{"compound": "TlAg2NaCl6", "space_group": "R3, rhombohedral", "method": "vdW-DF3-opt2", "ΔEf [eV per atom]": -0.95}
{"compound": "SrMg2S3", "space_group": "P-3m1, trigonal", "method": "DFT (PBEsol)", "ΔEf [eV per atom]": -1.67}
{"compound": "ZrHf2S4Se2", "space_group": "P3m1, trigonal", "method": "DFT (LDA)", "remark": "doubtful: it includes the strain energy of another functional's geometry", "ΔEf [eV per atom]": -1.57}
{"compound": "ordered AgIn0.5Ga0.5", "space_group": "P4/mmm, tetragonal", "method": "DFT (PBEsol)", "ΔEf [eV per atom]": 0.01}
{"compound": "PtZrSi", "space_group": "Pnma, orthorhombic", "method": "DFT (PBEsol)", "ΔEf [eV per atom]": -1.24}
{"compound": "ordered Ta0.75Nb0.25CoGe", "space_group": "P-43m, cubic", "method": "SevenNet-0 (machine-learned potential)", "ΔEf [eV per atom]": -0.38}
{"compound": "Pd5FePt2", "space_group": "I4/mmm, tetragonal", "method": "DFT (PBEsol)", "ΔEf [eV per atom]": -0.06}
{"compound": "In4SnTe7", "space_group": "P-3m1, trigonal", "method": "rVV10", "ΔEf [eV per atom]": -0.24}